CHGNet 0.3.0 (machine-learned potential) predicts that CdLa₂NiO₆ (R3̄) has a polycrystalline shear modulus in the Voigt-Reuss-Hill approximation of 32.16 GPa, a Hill Young's modulus EH of 89.24 GPa, a second-order elastic constant C11 of 200.2 GPa, a second-order elastic constant C12 of 123.0 GPa, a second-order elastic constant C13 of 91.35 GPa and a second-order elastic constant C33 of 185.0 GPa.
PET-OMat-S (machine-learned potential) predicts that Ir3Te4 (R-3m) (+1.6% biaxial strain in the (11-20) plane, other dimensions held) has an E(ε) − E(0) of 4.272 meV atom⁻¹ and a mean biaxial stress (tension positive) of 1.690 GPa.